crystal & symmetry & case & functional & remark & result \\
\hline
ScPd8 & I4/mmm & - & r2SCAN & - & mass per unit volume 10.84 g/cm3; mean nearest-neighbour distance 2.778 Å; a 8.362 Å; c lattice constant 3.927 Å; mean distance d_avg of the 12 nearest atoms from the Sc site 2.782 Å \\
MgCdSeTe & R3m & +2% biaxial strain in the (10-10) plane, other dimensions held & HSE06 & - & computed minimum vertical band gap 1.635 eV; strain-induced change in total energy 6.775 meV atom⁻¹; mean in-plane stress σ∥ (positive = tensile) 1.806 GPa \\
Au8Zn2Ga & C2/m & - & MACE-MPA-0 (machine-learned potential) & - & frequency of the lowest Γ-point optical mode (negative values denote imaginary frequencies) 24.33 cm⁻¹ \\
Y5C & R-3m & -1.2% uniaxial strain along [1-100] & r2SCAN & - & average lateral strain 0.297 % \\
WMo2VSe8 & P3m1 & - & vdW-DF2 & - & E_f -0.55 eV atom⁻¹ \\
Zr2AgNi3In2 & P-4m2 & - & r2SCAN+SOC & - & DOS near EF (about ±0.2 eV) 0.634 states/eV per atom \\
Ba4PBiO & I4mm & - & r2SCAN & - & hole eff. mass (directional harmonic avg.) 0.320 m0 \\
In6AlAs6Sb & R3m & - & PBEsol+D3(BJ) & doubtful: it includes the strain energy of another functional's geometry & E_f -0.13 eV atom⁻¹ \\
Sr2RhCoN & P4/mmm & - & PBEsol & - & E_f -0.06 eV atom⁻¹ \\
NbMnRuGa & F-43m & -4.5% biaxial strain in the (001) plane & TM & - & computed Eg 0.00 eV \\
ordered Al0.5Ga0.5Br3 & Fm-3m & - & HSE06 & - & DOS near EF (about ±0.2 eV) 0.283 states/eV per atom \\
ordered LaGe0.25Si0.75 & Pmm2 & +1.5% biaxial strain in the (001) plane & HSE06 & - & computed Eg 0.00 eV \\
BaMoSe3 & P63/mmc & at 2 GPa & PBEsol+DMFT & - & max. long-lived d moment (PM state) 1.272 μB; largest instantaneous d-shell magnetic moment 2.101 μB \\
InGa2AlSb4 & Ama2 & - & SevenNet-l3i5+D3(BJ) (machine-learned potential) & - & longitudinal sound velocity vl (polycrystalline) 3.429 km s⁻¹; polycrystalline shear wave velocity 1.718 km s⁻¹; Debye temperature derived from elastic moduli 184.6 K \\
Hg5Sn3 & P4/mmm & - & r2SCAN-L & doubtful: it includes the strain energy of another functional's geometry & E_f 0.18 eV atom⁻¹ \\
KNa2Ag3O6 & C2/m & - & r2SCAN & - & hole eff. mass (directional harmonic avg.) 1.777 m0 \\
Pt2Cu7 & P-31m & - & PBEsol & - & DOS near EF (about ±0.2 eV) 0.427 states/eV per atom; arithmetic mean of the Voigt and Reuss shear moduli 63.79 GPa; Hill-averaged Young's modulus 172.4 GPa; C11 302.8 GPa; C12 156.7 GPa; C13 128.6 GPa \\
ScGe2BiTe5 & P3m1 & -3% biaxial strain in the (0001) plane & rev-vdW-DF2 & - & mean atomic volume 28.6 Å3/atom \\
AgCl3 & R-3m & - & PBEsol & - & C11 30.81 GPa; C12 21.35 GPa; C13 37.98 GPa; C33 113.1 GPa; C44 -2.04 GPa \\
Zn2NiO3 & P-3m1 & - & rigid-ion Morse (force field) & - & C44 110.6 GPa; polycrystalline Poisson's ratio ν (Hill average) 0.251; longitudinal sound velocity vl (polycrystalline) 6.905 km s⁻¹; polycrystalline shear wave velocity 3.982 km s⁻¹; Debye temperature derived from elastic moduli 630.5 K \\
CoGe2 & C2/m & - & SG4 & - & mean atomic volume 14.0 Å3/atom \\
Ag7Cu & Cmmm & - & PBEsol & - & a 7.802 Å; unit cell dimension b 11.46 Å; c lattice constant 2.870 Å; mass per unit volume 10.60 g/cm3; mean nearest-neighbour distance 2.752 Å \\
MgZrF6 & P4/mmm & +0.8% biaxial strain in the (001) plane & r2SCAN & - & strain-induced change in total energy 1.656 meV atom⁻¹; mean in-plane stress σ∥ (positive = tensile) 1.950 GPa \\
VRh2 & I4/mmm & - & r2SCAN+rVV10 & - & DOS near EF (about ±0.2 eV) 1.087 states/eV per atom; average electron speed at the Fermi level 4.148 10⁵ m/s \\